Computed values

MgBeSi2N4 in Pc | HSE06 hybrid DFT | net magnetization: 0.00 μB per atom
CoFe4Se4 in No. 87 | r2SCAN meta-GGA | net magnetization: 0.00 μB per atom
ZnPtO2 in No. 47 | r2SCAN meta-GGA | net magnetization: 0.00 μB per atom
NaNb9W4S2 in No. 123 | r2SCAN meta-GGA | net magnetization: 0.00 μB per atom
HfOS in P213 | r2SCAN+rVV10 | net magnetization: 0.00 μB per atom
Ta3Re2Au2 in No. 139 | r2SCAN meta-GGA | net magnetization: 0.00 μB per atom
BiSbF7 in No. 1 | HSE06 hybrid DFT | net magnetization: 0.00 μB per atom
BiBO3 in P212121 | HSEsol | net magnetization: 0.00 μB per atom
GaSn2TaO6 in No. 146 | r2SCAN meta-GGA | net magnetization: 0.00 μB per atom
Be3SiO in C2/c | r2SCAN+rVV10 | net magnetization: 0.00 μB per atom
Hf15N16 in No. 229 | r2SCAN+rVV10 | net magnetization: 0.00 μB per atom
WMn4Sn4 in C2/m | r2SCAN meta-GGA (remark: the magnetic order is undecided) | net magnetization: 0.06 μB per atom
MoBe2 in No. 139 | r2SCAN meta-GGA | net magnetization: 0.00 μB per atom
Mg4GeS2 in No. 227 | r2SCAN meta-GGA | net magnetization: 0.00 μB per atom
Hf3WC4 in No. 65 | r2SCAN meta-GGA | net magnetization: 0.00 μB per atom
RbMoReO7 in No. 36 | r2SCAN+U+rVV10 | net magnetization: 0.00 μB per atom
orthorhombic SrSnO3 in Pnma | HSE06 hybrid DFT | net magnetization: 0.00 μB per atom
Ti5AlBi in No. 139 | r2SCAN meta-GGA | net magnetization: 0.00 μB per atom
Rb2GdYO4 in P2/m | r2SCAN+rVV10 | net magnetization: 0.00 μB per atom
magnesium carbonate in No. 155 | r2SCAN+rVV10 | net magnetization: 0.00 μB per atom
Y9Hf2N13 in No. 123 | r2SCAN meta-GGA | net magnetization: 0.00 μB per atom
tetragonal ruthenium sesquisilicide | r2SCAN meta-GGA | net magnetization: 0.00 μB per atom
Zr5TiNi6As5P in No. 11 | r2SCAN meta-GGA | net magnetization: 0.00 μB per atom
HfNiB2 in No. 63 | r2SCAN meta-GGA | net magnetization: 0.00 μB per atom
Os5Pd2 in No. 166 | r2SCAN meta-GGA | net magnetization: 0.00 μB per atom
La2Ti3O9 in C2/m | r2SCAN+rVV10 | net magnetization: 0.00 μB per atom
InNb4Te4Se4 in No. 160 | r2SCAN+rVV10 (remark: the magnetic order is undecided) | net magnetization: 0.08 μB per atom
Li2TeF6 in P-31m | r2SCAN meta-GGA | net magnetization: 0.00 μB per atom
MgHfB4 in No. 71 | r2SCAN meta-GGA | net magnetization: 0.00 μB per atom
NaCu6O8 in No. 31 | r2SCAN meta-GGA | net magnetization: 0.07 μB per atom
Al5C3N in No. 194 | r2SCAN+rVV10 | net magnetization: 0.00 μB per atom
Ga2Ti4N3 in No. 164 | r2SCAN meta-GGA | net magnetization: 0.00 μB per atom